Calculated properties

According to DFT-HSE06, the carbon–magnesium complex (C(B)–Mg(B)) in c-boron nitride (charge -1, spin 1/2, about C1 symmetry, nucleus: N with 1 C at 1.40 Å, 2 B at 1.50 to 1.54 Å and 1 Mg at 1.84 Å, 1.4 Å from the atom with the most spin) (remark: this charge is never the stable one) has a PAW-sphere p spin population of the atom of -0.006 electrons.

At the HSE06 ΔSCF on r²SCAN geometries level, the beryllium–vacancy complex (Be(Ga)–v(O)) in monoclinic gallium oxide (charge +1, on the O site with 3 Ga at 1.84 to 1.94 Å and the Ga site with 4 O at 1.84 to 1.87 Å, atom: Be with 3 O at 1.56 to 1.58 Å, part of the defect) (remark: such values missed their lab check, which had only other elements) shows a ΔE_B(Be 1s) relative to Be_Ga (q = -1) of 0.85 eV.

At the RPBE ΔSCF on r²SCAN+rVV10 geometries level, an O atom (bonded to H and Si, and to Ir of the surface; donating an H bond to O) of intact adsorbed SiMe3(OH) on Ir(111), with a quarter layer of O in fcc hollows (2×2) (coverage 0.98 per nm²) (remark: its lab check passed, but had no case like this) shows an O 1s core-level binding energy relative to E_F (calibrated against one experimental peak) of 532.13 eV.

According to r²SCAN + T-matrix, W on In's site in wurtzite InN (space group P63mc) (charge +3) (remark: not checked against measurements; the defect's scattering is probably a little low; a charged defect's resonance can depend on the cell's size) has a frequency of the lowest phonon-scattering resonance, sharp or broad, determined from scattering phase shifts of 4.9 THz.

According to PBEsol on r²SCAN geometries, aluminum-site silver in Ni-Al compound Ni₂Al₃ (space group P3̄m1, no. 164) (energetically preferred site among the inequivalent ones) (remark: not checked against measurements) has a solution energy of Ag relative to bulk Ag and bulk Al of 1.58 eV.

According to rev-vdW-DF2, the TS for inward diffusion of B at Mo(111) (1.9 B/nm², most stable surface site ↔ most stable subsurface site within the top 2.15 Å) (remark: a whole plane shifted sideways, so it may depend on the slab's size) has a largest atomic displacement in the host lattice of 0.62 Å and a deformation energy E_def of the host lattice of 2.65 eV.

At the RPBE//r²SCAN+rVV10 level, the reaction Ge(HCOO)* + HCOOH(g) → Ge(HCOO)2* + H* (on O) at a top Ge atom (originally bonded to 5 O) on (110)-oriented rutile GeO₂ with a bare surface (1.43 nm² surface cell) (remark: not checked against measurements; a state may be metastable; sensitive to the slab's thickness) shows a reaction energy of the ligand's uptake of 0.90 eV.

At the binary-encounter-Bethe (BEB) theory on G0W0 levels//ωB97X-D3(BJ) level, gaseous TaCl2(OEt) (name: dichloro(ethoxo)tantalum) (remark: not checked against measurements; spin-contaminated) shows a total ionization cross section at an incident electron energy of 50 eV of 18.9 Å², a total ionization cross section at an incident electron energy of 70 eV of 19.7 Å², a total ionization cross section at an incident electron energy of 100 eV of 19.0 Å², a total ionization cross section at an incident electron energy of 200 eV of 14.9 Å², a total ionization cross section at an incident electron energy of 500 eV of 8.66 Å² and a total ionization cross section at an incident electron energy of 1000 eV of 5.23 Å².

At the r²SCAN+rVV10//rev-vdW-DF2 level, the reaction Al(C₂H₅)₃* → Al(C₂H₅)₂* + C₂H₅* on Al/Cu-terminated θ-CuAl₂(101) (remark: the same calculation in rev-vdW-DF2 missed its lab check; it probably has a faster way to split; no saddle, as the path falls straight to the products) shows an activation energy along the proposed path, from the adsorbed reactant of 0.06 eV and a highest energy on the proposed pathway, relative to the vapour-phase reactant of -1.33 eV.

According to DFT-r2SCAN, a Ga atom (with a share of the trapped electrons; neighbours O at 1.89, 1.95, 2.01 and 2.06 Å; nearest metal Ga at 2.48 Å; 1.63 Å from the defect) at an O vacancy with one H 2.9 Å away (charge -1; as H on metal; the missing O was bonded to 3 Ga; the metals nearest to the vacant site are Ga at 1.6 Å, Ga at 1.6 Å, Ga at 2.1 Å, Ga at 3.4 Å and Ga at 3.4 Å) in amorphous gallium zinc oxide with an atomic Ga:Zn ratio of 5:1 (remark: a learned potential made the glass; metals trap two of the electrons) has an increase in s-electron count within the atomic sphere relative to the same atom without the defect of 0.08.

According to r²SCAN molecular dynamics, one impact of a neutral 75 eV Ar atom on fluorinated monoclinic HfO₂(1̄11) with 18.3 × 10¹⁴ F atoms/cm² (incidence 0° from the normal, target 0.1 Å from the outermost atom, F, straight path 0.08 Å from F elevated 1.8 Å above the top and 0.69 Å from Hf at the top, T_slab = 0 K, depth counted down from the host's highest atom, negative above) (remark: one trajectory, not a mean) has a kinetic energy (KE) of the bombarding particle after 0.7 fs of 75.00 eV, a kinetic energy (KE) of the bombarding particle after 4.1 fs of 74.85 eV, a kinetic energy (KE) of the bombarding particle after 7.5 fs of 72.78 eV, a kinetic energy (KE) of the bombarding particle after 11.1 fs of 57.93 eV, a kinetic energy (KE) of the bombarding particle after 14.6 fs of 27.44 eV and a kinetic energy (KE) of the bombarding particle after 16.5 fs of 13.20 eV.

According to binary-encounter-Bethe (BEB) theory on G0W0 levels//ωB97X-D3(BJ), gaseous PbMe (name: methyllead) (remark: not checked against measurements; too low, as an outer core shell is left out) has a total ionization cross section at an incident electron energy of 8 eV of 0.578 Å², a total ionization cross section at an incident electron energy of 10 eV of 1.51 Å², a total ionization cross section at an incident electron energy of 12 eV of 2.46 Å², a total ionization cross section at an incident electron energy of 15 eV of 3.68 Å², a total ionization cross section at an incident electron energy of 20 eV of 5.69 Å² and a total ionization cross section at an incident electron energy of 30 eV of 7.85 Å².

According to HSE06 on r²SCAN geometries, a Ga atom (bonded to 4 O at 1.81 to 1.91 Å) in amorphous gallium zinc oxide with an atomic Ga:Zn ratio of 1:2 (non-defective cell, melt-quench realization 3) (remark: such values missed their lab check; a learned potential made the glass) has a ⁷¹Ga C_Q of -22.8 MHz.

According to PBE0-D3(BJ) on r²SCAN+rVV10 geometries, the reaction Se-Se + H2O → Se-OH + H-Se of one molecule with one Se-Se bond in As₂Se₃ glass (at a representative 2.31 Å bond whose attacked Se binds 1 Se and 1 As and whose leaving Se binds 1 Se and 1 As at 103° to the bond) (remark: the same calculation in r2SCAN+rVV10 missed its lab check on reaction energies; a learned potential made the glass) has a Δ_rE relative to the infinitely separated molecule and glass, negative if exoergic of 1.12 eV.

According to r²SCAN+rVV10, the reaction P-O + HBr → P-Br + H-O of one molecule with one P-O bond in phosphosilicate glass with one P to eight Si (modelled as Si32P4O74) (at one 1.6 Å bond picked for a low transition state, with the attacked P bonded to 4 O, and the leaving O to 2 P at an angle of 133° to the bond, with the molecule beside it, before it reacts) (remark: the glass is a bond-switching model) has a net charge on the attacked P by Bader partitioning of 3.80 e, a leaving O Bader charge of -1.57 e, a partial charge (Bader) on the molecule's Br of -0.57 e and a transferred-H Bader charge of 0.51 e.

At the r²SCAN on r²SCAN+rVV10 geometries level, a surface Ru atom (bonded to 9 Ru, and to N of the adsorbate; 1.2 Å below the adsorbate-free surface's top heavy atom) beside intact adsorbed NH on Ru(0001)-p(2×2)-O (θ = 1/4, hcp sites) (adsorbate coverage of 0.99 per nm²) shows an atoms-in-molecules (AIM) charge on Ru in the ground state of 0.20 e and a final-state Bader charge of Ru, including the core-hole charge of -0.11 e.

According to DFT-r2SCAN, an O atom (bonded to 1 In and 2 Ga; 3.18 Å from the defect) at an O vacancy with one H 2.4 Å away (charge -1; as H on metal; the missing O was bonded to 3 Ga; the metals nearest to the vacant site are Ga at 1.4 Å, Zn at 2.0 Å, Ga at 2.3 Å, Zn at 3.0 Å and Ga at 3.2 Å) in amorphous In-Ga-Zn oxide (In:Ga:Zn = 1:2:1) (remark: not checked against measurements; a learned potential made the glass; metals trap two of the electrons, and in HSE06 such forms are almost never as stable as charge +1; without the cell's charged background, about 0.2 eV higher per unit of positive charge; with the core hole its sign may differ) has an O 1s binding energy shift in the initial-state approximation, relative to the O mean in the pristine film of -0.54 eV and an initial-state O 1s core-level binding energy shift relative to the same atom in the defect-free structure of -0.29 eV.

According to PBEsol ΔSCF on HSE06 geometries, a Hf atom (bonded to 6 O at 2.04 to 2.37 Å; 2.1 Å from the defect's centre; 1.5 Å into the monoclinic HfO2 from the interface) at an O vacancy (charge -2; 3.4 Å into the monoclinic HfO2 from the interface) in a stack of m-HfO₂(001)/a-SiO₂ heterostructure (remark: atoms' shifts narrowly missed their lab check; one small model of the interface; the frozen core made Hf's shifts 21% too large in test molecules) has a Hf 4f core-level shift relative to the mean binding energy inside the defect-free monoclinic HfO₂ of -1.77 eV, a frozen-orbital (initial-state) contribution to the Hf 4f BE shift relative to the mean line of the defect-free monoclinic HfO₂ interior of -1.09 eV and a core-hole screening contribution to the Hf 4f binding energy shift, referenced to the average over interior sites of defect-free m-HfO₂ of -0.68 eV.

At the r²SCAN+rVV10 level, one Cl2 molecule in GeS₂ glass (at the TS, bottleneck of one cell, d(center–nearest atom) = 1.91 Å in the unperturbed host, guest–host d_min = 3.06 Å for Cl···S) (remark: a learned potential made the glass; for the intact gas, which may also react with the glass) shows a highest harmonic frequency from the guest-only partial Hessian of 520 cm-1, a 2nd largest harmonic wavenumber of the guest species with the host immobilized of 150 cm-1, a harmonic vibrational frequency of the guest's 3rd highest mode with the glass atoms frozen of 120 cm-1, a rigid-host harmonic frequency ω of guest mode 4 (in descending order of frequency) of 90 cm-1 and a rigid-host harmonic frequency ω of guest mode 5 (in descending order of frequency) of 80 cm-1.

According to RPBE on r²SCAN geometries, vacancy-assisted tungsten migration in NiSi₂ (nickel disilicide) (space group Fm3̄m, no. 225) (on the Ni sublattice, in a pair with one Ni vacancy) (remark: the same calculation in r2SCAN missed its lab check) has a diffusion activation energy at constant vacancy concentration of 2.81 eV.

According to transition-state theory on HSE06-D3(BJ)//r²SCAN+rVV10, the ligand transfer F* + NbCl5 → Cl* + NbFCl4, which hands Cl to a top Al atom (originally bonded to 6 F) on α-AlF₃(011̄2) at the hexacoordinated surface site (1.92 nm² surface cell) (remark: r2SCAN+rVV10 missed its lab check on barriers; a higher saddle may lie on the way; a lower path may exist; the products lie above the transition state) has a log10 of the rate per vacant site in s⁻¹ for barrier crossing from the gas phase, 1 Torr and 350 °C of 2.8, a log10 of the rate constant (s⁻¹) from the adsorbed state at 150 °C of -2.0, a log10 of the rate constant (s⁻¹) from the adsorbed state at 250 °C of 0.8 and a log10 of the rate constant (s⁻¹) from the adsorbed state at 350 °C of 2.8.

According to ωB97X-D3(BJ), the Sn(CH₃)₄ + HCOOH → Sn(HCOO)(CH₃)₃ + CH₄ protolysis transition state in the gas phase (reaction path with spin multiplicity 1) has a d(Sn–C) of the breaking bond of 2.38 Å, a Mayer bond order of the breaking Sn–C bond of 0.57, a d(H–O) of the breaking bond of 1.33 Å, a Mayer bond order of the breaking H–O bond of 0.38, a forming Sn–O bond length of 2.50 Å and a BO_Mayer(Sn–O) of the forming bond of 0.31.

According to r²SCAN+rVV10//rev-vdW-DF2, Rh(hfac)(CO)₂* → Rh(CF₃C(O)CC(CF₃)O)(CO)₂* + H* on Rh(111) + 7.6 O/nm² (1.57 nm² cell, hfac: hexafluoroacetylacetonate) (remark: the same calculation in rev-vdW-DF2 missed its lab check on clean surfaces' barriers; the layer rearranges into a higher form than its reference, and a lower one may exist; the layer has a lower arrangement that the search missed; the barrier may be too high, as the path starts above the reactants' lowest state; the surface itself rearranges; the search may have missed a lower arrangement of the layer; the slab's lower magnetic state isn't used) has a barrier height from the adsorbed reactant to the transition state of 2.36 eV.

At the DFT-r2SCAN level, the germanium–hydrogen complex (Ge(La)–Hᵢ) in hexagonal lanthanum oxide (space group P3̄m1, no. 164) (charge +2, C1 symmetry, local vibrational mode: the 3rd highest of 3 found about its light atoms, a bend or wag of H across its bond to O) shows a harmonic wavenumber ν̃ of 745 cm-1 and a vibrational frequency in the harmonic approximation with one nearby O labelled as ¹⁸O rather than ¹⁶O of 740 cm-1.